{"formula": "clean (110) surface of molybdenum", "case": "surface Mo atom (bonded to 10 Mo, and to Cl and Si of the adsorbate; 0.1 Å above the adsorbate-free surface's top heavy atom; one of 3 alike) beside reacted SiMeCl3 (split into CH3Si (on Mo) and 3 × Cl (on Mo)), at a coverage of 0.89/nm²", "xc": "r²SCAN ΔSCF on r²SCAN+rVV10 geometries", "remark": "its lab check passed, but had no case like this; other products may be lower", "Mo 3d5/2 binding energy (referenced to the Fermi level, calibrated to one measured line) [eV]": 227.87, "Mo 3d5/2 chemical shift referenced to the substrate's own Mo 3d5/2 line [eV]": -0.03, "ΔBE_initial(Mo 3d5/2) vs. substrate peak [eV]": 0.07, "ΔBE_final(Mo 3d5/2) vs. substrate peak [eV]": -0.10}